First-principles data

Task: estimate the r2SCAN with half a core hole result for an O atom (of a hydroxyl; neighbours Ga at 2.12 Å (which has 5 O), In at 2.19 Å (6 O), In at 2.29 Å (6 O); H at 0.986 Å; 0.99 Å from the defect) at interstitial H (charge +1; as a hydroxyl; nearest metals Ga at 2.7 Å, Ga at 2.7 Å, In at 2.8 Å, In at 2.8 Å and In at 3.0 Å) in amorphous InGaZnO_x (In/Ga/Zn molar ratio 4/1/1) (1 eV broadening, energies calibrated against the measured ZnO peak) (remark: not checked against measurements; a learned potential made the glass).
Answer: O K-edge XANES peak height (absolute cross section, peak 1 of 3) 0.72 Mb, absolute height of the 2nd of 3 peaks in the oxygen K-edge absorption spectrum 1.22 Mb and O K-edge NEXAFS cross section at the 3rd of 3 maxima 1.37 Mb

Task: estimate the rev-vdW-DF2//r2SCAN+rVV10 result for the reaction F* + H* → HF(g) (recombinative desorption) at facing atoms of two dimer rows (Ge-F and Ge-H) on Ge(001)-(2×1):H surface, apart from the reacting sites (cell cross-section 2.56 nm² parallel to the surface) (remark: not checked against measurements; a state with two lone dangling bonds may have a lower, spin-polarized form).
Answer: E_rxn to fully separated products 1.86 eV, reaction energy ΔE before by-product desorption, products adsorbed 1.40 eV and desorption energy of the gaseous product 0.47 eV